r²SCAN run on intermetallic Ca4MgNi [F-43m] finished: density = 2.19 g/cm³, energy above competing phases = 37 meV/atom, cohesive energy = 2.49 eV/atom, states at Fermi level = 0.76 per eV per atom
r²SCAN run on MgC2 (magnesium acetylide) [P42/mnm] finished: density = 2.10 g/cm³, energy above competing phases = 310 meV/atom, cohesive energy = 5.34 eV/atom [measured: density 2.07 g/cm³ (tetragonal)]
r²SCAN run on SrFe2O4 (strontium iron oxide) [Pnma] finished: density = 5.54 g/cm³, energy above competing phases = 99 meV/atom, cohesive energy = 5.28 eV/atom
r²SCAN run on Zr2Si2AsSe [P4mm] finished: density = 5.93 g/cm³, energy above competing phases = 47 meV/atom, cohesive energy = 5.35 eV/atom, states at Fermi level = 0.28 per eV per atom
r²SCAN run on intermetallic YMg4Zr4 [I4/mmm] finished: density = 4.25 g/cm³, energy above competing phases = 49 meV/atom, cohesive energy = 3.75 eV/atom, states at Fermi level = 0.84 per eV per atom
r²SCAN run on Mg2InH (magnesium indium hydride) [P4/nmm] finished: density = 3.90 g/cm³, energy above competing phases = 57 meV/atom, cohesive energy = 2.16 eV/atom, states at Fermi level = 0.26 per eV per atom
r²SCAN run on Cs2CuNbTe4 (cesium copper niobium telluride) [Fddd] finished: density = 4.75 g/cm³, energy above competing phases = 2 meV/atom, cohesive energy = 3.44 eV/atom
r²SCAN run on intermetallic Zr2TaNb6Pb [P4/mmm], no spin finished: density = 9.42 g/cm³, cohesive energy = 6.06 eV/atom, states at Fermi level = 1.261 per eV per atom